Simulation summary

monoclinic zirconium tritelluride (P2_1/m), Te-site I (ITe) (site 1 of 3), on 1 of 24 sublattice sites by rVV10 -> substitution energy -0.51 eV
hexagonal CrHfAs (P-62m) by r²SCAN -> DOS within ~0.4 eV of EF 0.753 states/eV per atom
tetragonal Ru8VTa5Sc2 (I4/mmm) by PET-OMat-S (machine-learned potential) -> VRH shear modulus G 78.34 GPa, aggregate Young's modulus Y (VRH) 209.8 GPa, maximum zone-centre phonon frequency ω_max of the modelled cell 283.1 cm-1, mixing energy relative to ScV3Ru4 and ScTa3Ru4 in the P4/mmm structure -2.651 meV per atom, ν (Hill average) 0.339, polycrystalline longitudinal sound velocity 5.131 km s⁻¹
tetragonal Zr4HfN4 (I4/m), Hf-site Ta (TaHf), on 1 of 4 sublattice sites by HSE -> DOS within ~0.4 eV of EF 0.315 states/eV per atom
cubic GaNiPdSc(110) surface (F-43m), slab thickness = 6.5 Å by GGA-PBEsol -> γ_surf 1.43 J/m2
hexagonal PtZrGe(11-20) surface (P6_3mc), slab thickness = 4.3 Å by r2SCAN+SOC -> work function φ 4.51 eV
orthorhombic Ga2Ba3Ge2 (Immm), Ga-site Pb (PbGa), on 1 of 10 sublattice sites by HSE (remark: doubtful: it includes the strain energy of another functional's geometry) -> substitution energy 0.33 eV
orthorhombic Ga2In2IrSr(001) surface (Pmma), slab thickness = 14.5 Å by HSE (remark: doubtful: it includes the strain energy of another functional's geometry) -> γ_surf 0.86 J/m2